Calculated properties

hexagonal UPt3 (P6_3/mmc) by mBEEF → density of states within about 0.2 eV of the Fermi energy 1.196 states/eV per atom, near-E_F spin polarization 70.03 %, highest spin moment of any atom 1.606 Bohr magnetons [experiment: ordered moment 0.02 μB (MgCd3 type, for U, approximate value, neutron diffraction)]
monoclinic Ca4Bi4O8ICl3 (Cm) by HSE06 → mean bond length at the Cl site for 22-fold coordination 3.761 Å
NiAs-type titanium(II) selenide, (11-20) face, 5.0 Å film by WC → vacuum work function 3.86 eV
monoclinic TiCo2Se3 (P2_1/m), sheet, 2 layers by GAM → vacuum work function 4.74 eV
FeRh2Sn (I4/mmm), (100) surface, 8.2 Å film by HSE06 → density of states within about 0.2 eV of the Fermi energy 0.382 states/eV per atom, highest spin moment of any atom 3.675 Bohr magnetons
tetragonal Ca5Ge3 (I4/mcm) by LDA → density of states within about 0.4 eV of the Fermi energy 0.531 states/eV per atom
monoclinic Sr2ZnPAs (P2_1/m) by PBEsol (remark: without LO-TO splitting) → maximum zone-center phonon frequency (no LO-TO splitting) 364 1/cm
tetragonal Ca5PdAu4 (P4/mmm) by PET-OMAD-S (machine-learned potential) → bulk modulus 56 GPa
trigonal SiBiTe3 (P-31m) by TASK → electron effective mass m* 0.34 m_0
monoclinic Ta2RuPt (C2/m), (001) face, 4.8 Å film by r²SCAN → surface energy 2.16 J/m²
monoclinic Ba2Ag5BiS6 (C2/m), phosphorus-for-sulfur substitution (PS) (next to 1 Ag, 3 Ba and 2 Bi), 1 in 18 by r²SCAN → a 13.94 Å, lattice constant b 4.249 Å, length of lattice vector c 11.30 Å, average distance from the impurity site to the 6 nearest atoms 2.978 Å, relative change in mean atomic volume 0.488 %
hexagonal IrCo2 (P-6m2) by r²SCAN (remark: not the ground state; doubtful) → C44 102.3 GPa, Poisson's ratio (Voigt–Reuss–Hill average) 0.319, isotropic aggregate V_P 5.381 km s⁻¹, polycrystalline transverse sound velocity 2.776 km s⁻¹, Debye temperature (elastic) 401.1 K
orthorhombic Ge3C2 (Imm2) by r²SCAN → density of states within about 0.2 eV of the Fermi energy 0.049 states/eV per atom
orthorhombic TaIr (Pmma), (001) face, 9.6 Å film by HSE06 → vacuum work function 4.23 eV
triclinic Ga2AlP2As (P1), neutral vacancy on the phosphorus sublattice (VP) (site 4 of 4), 24-atom cell by HSE06 → computed maximum gap around the Fermi energy 0.322 eV, computed occupied-unoccupied gap 0.000 eV
MgCdSSe (Pm) by LDA → electron effective mass m* 0.14 m_0
monoclinic BaAgAuS2 (C2/m), neutral barium self-interstitial (Ba_i), 30-atom cell by r²SCAN → maximum host-atom displacement 2.027 Å
monoclinic Ti3Ta2Nb2N7 (Cm), neutral vacancy on the titanium sublattice (VTi) (site 1 of 3), 42-atom cell by PBEsol → density of states within about 0.4 eV of the Fermi energy 0.440 states/eV per atom
TlInBr3 (R3), Al substituting for Tl (site 1 of 2), 1 in 6 by PBEsol → substitutional energy 1.52 eV
SrCuSeF (P4/nmm), Sb substituting for Se, 1 in 8 by r²SCAN (remark: doubtful) → total magnetic moment per cell 0.333 Bohr magnetons, highest spin moment of any atom 0.051 Bohr magnetons
orthorhombic ZrNiSi (Imm2), (100) face, 5.9 Å film by PET-OMat-S (machine-learned potential) → surface energy 2.17 J/m²
chalcostibite copper antimony disulphide, titanium-for-copper substitution (TiCu), 1 in 8 by r²SCAN → a 6.184 Å, lattice constant b 3.805 Å, length of lattice vector c 14.31 Å, average distance from the impurity site to the 4 nearest atoms 2.417 Å, relative change in mean atomic volume 0.198 %
monoclinic Ti2PtNiGe2 (Pm), neutral vacancy on the germanium sublattice (VGe) (site 4 of 8), 48-atom cell by r2SCAN+rVV10 → computed occupied-unoccupied gap 0.097 eV
tetragonal Ti5Co3Al2 (P4/mmm), (110) face, 8.1 Å film by vdW-DF-C09 → density of states within about 0.2 eV of the Fermi energy 1.112 states/eV per atom, near-E_F spin polarization 1.96 %, highest spin moment of any atom 0.374 Bohr magnetons
trigonal NbW2 (P-3m1), (10-10) face, 7.8 Å film by HSE06 → computed E_g 0.00 eV
Ta3Al2C (P4132), (001) surface, 3.5 Å film by r²SCAN → mean distance to the closest neighbouring atom 2.284 Å, distance between the top and bottom atomic planes of the slab 2.580 Å, shortest nearest-neighbor distance 2.058 Å
MgHg4SeTe4 (Imm2), neutral Te vacancy (site 3 of 4), 30-atom cell, from the pure elements by HSE06 (remark: doubtful: it includes the strain energy of another functional's geometry) → formation enthalpy 2.00 eV
Ni6GaAl5 (Cmmm), (010) surface, 6.1 Å film by PBEsol (remark: doubtful) → density of states within about 0.2 eV of the Fermi energy 0.483 states/eV per atom
Y3Zn2Ga (P-3m1) by PET-MAD-S 1.6 (machine-learned potential) → isotropic shear modulus μ (Hill approximation) 34.17 GPa, Young's modulus E in the Hill approximation 86.79 GPa, C11 116.7 GPa, C12 40.87 GPa, C13 34.55 GPa, C33 112.8 GPa
tetragonal Hf4TaN4 (I4/m), (001) face, 6.8 Å film by SCAN+rVV10 → density of states within about 0.2 eV of the Fermi energy 0.421 states/eV per atom
orthorhombic Mo3ReS6Te2 (Pmm2), chlorine-for-sulfur substitution (ClS) (site 2 of 3), 16.7% Cl by r2SCAN+D3(BJ) → a 3.217 Å, lattice constant b 12.93 Å, length of lattice vector c 5.735 Å, average distance from the impurity site to the 3 nearest atoms 2.549 Å, relative change in mean atomic volume 1.138 %
Pu2Ni2Sn (P4/mbm), (100) surface, 3.5 Å film by HISS (remark: not the ground state) → computed E_g 0.00 eV